First-principles data

Crystal, Symmetry, Theory, Result
CsPbYI6, P312, r2SCAN+rVV10 shifted to the HSE06 gap, long-wavelength refractive index 2.01; ε_∞ 4.03; n at 589 nm 2.11; optical birefringence (λ → ∞) 0.040; refractive-index anisotropy at 589 nm 0.058; Abbe no. 14
Ra4CaU3O12, C2/m, r2SCAN+U shifted to the HSE06 gap, long-wavelength refractive index 2.05; ε_∞ 4.20; n at 589 nm 2.36; optical birefringence (λ → ∞) 0.065; refractive-index anisotropy at 589 nm 0.485; photon energy at which the direct absorption coefficient reaches 1 μm⁻¹ 2.05 eV
MgSnSi2O6, C2/c, r2SCAN shifted to the HSE06 gap, long-wavelength refractive index 1.79; ε_∞ 3.20; n at 589 nm 1.83; optical birefringence (λ → ∞) 0.068; refractive-index anisotropy at 589 nm 0.081; Abbe no. 26
La3As5O12, I-43m, r2SCAN shifted to the HSE06 gap, long-wavelength refractive index 2.01; ε_∞ 4.05; n at 589 nm 2.07; Abbe no. 23; photon energy at which the direct absorption coefficient reaches 1 μm⁻¹ 4.31 eV; computed onset–gap separation (E_onset − E_gap) 0.22 eV
Ca3TcO6, R-3, r2SCAN shifted to the HSE06 gap, long-wavelength refractive index 2.34; ε_∞ 5.50; n at 589 nm 0.97; optical birefringence (λ → ∞) 0.136; refractive-index anisotropy at 589 nm 1.052; photon energy at which the direct absorption coefficient reaches 1 μm⁻¹ 1.61 eV
MgHgS2, Pmc2_1, r2SCAN shifted to the HSE06 gap, long-wavelength refractive index 2.32; ε_∞ 5.38; n at 589 nm 2.54; optical birefringence (λ → ∞) 0.014; refractive-index anisotropy at 589 nm 0.068; photon energy at which the direct absorption coefficient reaches 1 μm⁻¹ 2.26 eV
Ba3In2TeO9, P-3m1, r2SCAN shifted to the HSE06 gap, long-wavelength refractive index 2.01; ε_∞ 4.05; n at 589 nm 2.08; optical birefringence (λ → ∞) 0.022; refractive-index anisotropy at 589 nm 0.041; photon energy at which the direct absorption coefficient reaches 1 μm⁻¹ 2.67 eV
SmCuPCl, R-3m, r2SCAN+rVV10 shifted to the HSE06 gap, long-wavelength refractive index 2.99; ε_∞ 8.91; n at 589 nm 3.53; optical birefringence (λ → ∞) 0.116; refractive-index anisotropy at 589 nm 0.060; photon energy at which the direct absorption coefficient reaches 1 μm⁻¹ 1.84 eV
LiCu2PdCl6, P1, r2SCAN shifted to the HSE06 gap, long-wavelength refractive index 2.97; ε_∞ 8.85; n at 589 nm 2.38; optical birefringence (λ → ∞) 1.461; refractive-index anisotropy at 589 nm 1.306; photon energy at which the direct absorption coefficient reaches 1 μm⁻¹ 0.75 eV
(NH4)2PO3F, Pna2_1, r2SCAN+rVV10 shifted to the HSE06 gap, long-wavelength refractive index 1.48; ε_∞ 2.19; n at 589 nm 1.49; optical birefringence (λ → ∞) 0.025; refractive-index anisotropy at 589 nm 0.026; Abbe no. 83
RbRhF4, I4/mcm, r2SCAN shifted to the HSE06 gap, long-wavelength refractive index 1.72; ε_∞ 2.97; n at 589 nm 1.79; optical birefringence (λ → ∞) 0.109; refractive-index anisotropy at 589 nm 0.170; Abbe no. 13
K5NaO2Cl2, Amm2, r2SCAN+rVV10 shifted to the HSE06 gap, long-wavelength refractive index 1.61; ε_∞ 2.59; n at 589 nm 1.66; optical birefringence (λ → ∞) 0.005; refractive-index anisotropy at 589 nm 0.008; photon energy at which the direct absorption coefficient reaches 1 μm⁻¹ 2.73 eV